According to r²SCANh, tetragonal Na5LiO2S (P4/mmm) has a volume of 18.2 Å^3/atom.
At the r²SCAN level, tetragonal NiBe3 (I4/mmm) (treated as non-magnetic) shows a volume of 8.3 Å^3/atom.
At the r²SCAN level, tetragonal Pt12Si5 (I4/m) shows a volume of 14.8 Å^3/atom.
According to PBE, tetragonal W3Al (P4/mmm) has a volume of 15.8 Å^3/atom.